Simulation summary

Q: What does revPBE give for a neutral N interstitial in beta-Si3N4 (space group P63/m) (28-atom cell)?
A: The M$_{tot}$ per cell is 1 μB and the highest spin moment of any atom is 0.379 μB.

Q: What does r2SCAN give for the point defect P$_{\mathrm{Al}}^{0}$ (site 3 of 4) in Al$_{4}$In$_{2}$NP$_{5}$ (space group P1, #1) (24-atom host supercell)?
A: The M$_{tot}$ per cell is 0.053 μB and the highest spin moment of any atom is 0.004 μB.

Q: What does LDA give for the point defect Ta$_{\mathrm{Mo}}$ in calcium molybdate (space group I4$_{1}$/a, #88) (25% Ta doping)?
A: The M$_{tot}$ per cell is 1 μB and the highest spin moment of any atom is 0.115 μB.

Task: estimate the PBEsol result for the point defect V$_{\mathrm{Si}}^{0}$ in sodium metasilicate (space group Cm, #8) (36-atom host supercell) (remark: doubtful: it relaxed to a cell whose proportions differ from the given one's by over 8%).
Answer: M$_{tot}$ per cell 2 μB and highest spin moment of any atom 0.808 μB

Q: What does mBJ give for the point defect N$_{\mathrm{O}}$ (site 1 of 6) in Zr$_{3}$HfO$_{8}$ (space group Amm2, #38) (12.5% N doping)?
A: The M$_{tot}$ per cell is 1 μB and the highest spin moment of any atom is 0.556 μB.

Q: What does PBEsol give for the point defect V$_{\mathrm{As}}^{0}$ (site 1 of 2) in Cu$_{6}$As$_{2}$P$_{3}$Br$_{3}$ (space group R3, #146) (28-atom host supercell) (remark: doubtful: the moment doesn't fit the electron count, so bands are partly filled on this k-mesh)?
A: The M$_{tot}$ per cell is 0.795 μB and the highest spin moment of any atom is 0.033 μB.

Q: What does PBE give for the point defect Al$_{\mathrm{Si}}$ in 3C-silicon carbide (1 of 27 replaced) (remark: doubtful: the moment doesn't fit the electron count, so bands are partly filled on this k-mesh)?
A: The M$_{tot}$ per cell is 0.727 μB and the highest spin moment of any atom is 0.023 μB.

Task: estimate the LAK result for the point defect V$_{\mathrm{Al}}^{0}$ (site 2 of 3) in Al$_{5}$InN$_{6}$ (space group R3, #146) (24-atom host supercell).
Answer: M$_{tot}$ per cell 3 μB and highest spin moment of any atom 0.599 μB

Q: What does PBE give for the point defect Sn$_{\mathrm{P}}$ in β-trilithium phosphate (1 of 4 replaced)?
A: The M$_{tot}$ per cell is 0.999 μB and the highest spin moment of any atom is 0.130 μB.

Q: What does PBE give for Se substituting for S in MnS (space group R-3m) (1 in 14)?
A: The M$_{tot}$ per cell is 0.000 μB and the highest spin moment of any atom is 4.063 μB.

Q: What does r2SCAN give for the point defect V$_{\mathrm{Mg}}^{0}$ in LiNbO3-type magnesium metasilicate (40-atom host supercell)?
A: The M$_{tot}$ per cell is 2 μB and the highest spin moment of any atom is 0.261 μB.

Task: estimate the LDA result for the point defect B$_{\mathrm{C}}$ (next to 1 Si) in ZrSiC$_{2}$ (space group R3m, #160) (1 in every 14, with +3.6% equibiaxial strain parallel to (0001) in the ordered crystal's frame).
Answer: M$_{tot}$ per cell 0.987 μB and highest spin moment of any atom 0.365 μB

Task: estimate the LDA result for the point defect F$_{\mathrm{O}}$ (site 3 of 3) in TiSi$_{2}$O$_{6}$ (space group C2, #5) (1 of 24 replaced).
Answer: M$_{tot}$ per cell 1 μB and highest spin moment of any atom 1.018 μB

Q: What does PBE give for the point defect V$_{\mathrm{N}}^{0}$ (next to 1 B) in AlBN$_{2}$ (space group R3m, #160) (28-atom host supercell)?
A: The M$_{tot}$ per cell is 0.999 μB and the highest spin moment of any atom is 0.243 μB.

Q: What does PBEsol give for the point defect Sn$_{\mathrm{Sb}}$ in MnSbSe$_{2}$I (space group C2/m, #12) (16.7% Sn doping)?
A: The M$_{tot}$ per cell is 29 μB and the highest spin moment of any atom is 4.199 μB.

Q: What does PBE+D3(BJ) give for the point defect Zn$_{\mathrm{In}}$ in GaInSe$_{2}$ (space group P-6m2, #187) (1 of 8 replaced) (remark: doubtful: the moment doesn't fit the electron count, so bands are partly filled on this k-mesh)?
A: The M$_{tot}$ per cell is 0.548 μB and the highest spin moment of any atom is 0.018 μB.

Q: What does HSE06 give for the point defect Sb$_{\mathrm{Se}}$ in Mn$_{2}$SeTe (space group P-6m2, #187) (1 of 9 replaced)?
A: The M$_{tot}$ per cell is 0.209 μB and the highest spin moment of any atom is 4.280 μB.

Task: estimate the PBEsol+D3(BJ) result for the point defect V$_{\mathrm{N}}^{0}$ (site 1 of 4) in Ge$_{3}$Si$_{3}$N$_{8}$ (space group C2, #5) (28-atom host supercell) (remark: doubtful: the moment doesn't fit the electron count, so bands are partly filled on this k-mesh).
Answer: M$_{tot}$ per cell 0.845 μB and highest spin moment of any atom 0.129 μB

Q: What does PBEsol give for the point defect Cl$_{\mathrm{S}}$ (site 3 of 4) in Al$_{2}$Zn$_{3}$S$_{6}$ (space group R3, #146) (1 of 18 replaced) (remark: doubtful)?
A: The M$_{tot}$ per cell is 0.223 μB and the highest spin moment of any atom is 0.015 μB.

Q: What does PBE+D3 give for Ag substituting for Si (site 2 of 4) in SiO2 (space group C2) (25% Ag)?
A: The M$_{tot}$ per cell is 0.999 μB and the highest spin moment of any atom is 0.216 μB.

Q: What does LDA give for the point defect Ni$_{\mathrm{Zr}}^{0}$ in Ni$_{3}$Zr$_{3}$Sb$_{4}$ (space group I-43d, #220) (40-atom host supercell) (remark: doubtful)?
A: The M$_{tot}$ per cell is 0.000 μB and the highest spin moment of any atom is 0.000 μB.

Q: What does revPBE+D3(BJ) give for the point defect Cd$_{\mathrm{Li}}$ in rock-salt lithium fluoride (1 of 16 replaced)?
A: The M$_{tot}$ per cell is 0.998 μB and the highest spin moment of any atom is 0.419 μB.

Task: estimate the PBE result for the point defect F$_{\mathrm{O}}$ in rutile hafnium dioxide (space group P4$_{2}$/mnm, #136) (12.5% F doping) (remark: doubtful: the moment doesn't fit the electron count, so bands are partly filled on this k-mesh).
Answer: M$_{tot}$ per cell 0.695 μB and highest spin moment of any atom 0.225 μB

Task: estimate the PBEsol result for a neutral Cl interstitial in CsICl2 (space group R-3m) (32-atom cell).
Answer: M$_{tot}$ per cell 1 μB and highest spin moment of any atom 0.402 μB

Task: estimate the WC result for the point defect N$_{\mathrm{O}}$ (site 7 of 8) in SnSiO$_{4}$ (space group P2$_{1}$, #4) (1 of 16 replaced).
Answer: M$_{tot}$ per cell 1 μB and highest spin moment of any atom 0.291 μB

Q: What does PBE give for the point defect As$_{\mathrm{Ga}}^{0}$ in AlGaInAs$_{3}$ (space group P3m1, #156) (24-atom host supercell) (remark: doubtful)?
A: The M$_{tot}$ per cell is 0.193 μB and the highest spin moment of any atom is 0.019 μB.

Task: estimate the PBEsol result for the point defect Sb$_{\mathrm{Se}}$ in bismuth oxyselenide (space group I4/mmm, #139) (1 of 5 replaced) (remark: doubtful).
Answer: M$_{tot}$ per cell 0.999 μB and highest spin moment of any atom 0.290 μB

Q: What does HSE06@PBE give for the point defect F$_{\mathrm{O}}$ (next to 2 Zr) in HZO (space group P-4m2, #115) (12.5% F doping) (remark: doubtful)?
A: The M$_{tot}$ per cell is 1 μB.

Q: What does PBE give for the point defect N$_{\mathrm{O}}$ (site 1 of 3) in tantalum(V) oxide (space group Cmmm, #65) (1 of 20 replaced)?
A: The M$_{tot}$ per cell is 1 μB and the highest spin moment of any atom is 0.661 μB.

Task: estimate the PBE+D3(BJ) result for the point defect Hg$_{\mathrm{Ga}}$ (site 6 of 8) in Ga$_{4}$Se$_{3}$S (space group P3m1, #156) (1 of 24 replaced) (remark: doubtful).
Answer: M$_{tot}$ per cell 0.120 μB and highest spin moment of any atom 0.010 μB

Q: What does PBEsol give for the point defect C$_{\mathrm{N}}$ (site 4 of 8) in GeSi$_{2}$N$_{4}$ (space group Pm, #6) (6.25% C doping)?
A: The M$_{tot}$ per cell is 1 μB and the highest spin moment of any atom is 0.370 μB.

Q: What does PBEsol give for the point defect N$_{\mathrm{O}}$ (site 2 of 2) in magnesium orthosilicate (space group P-3m1, #164) (6.25% N doping)?
A: The M$_{tot}$ per cell is 1 μB and the highest spin moment of any atom is 0.491 μB.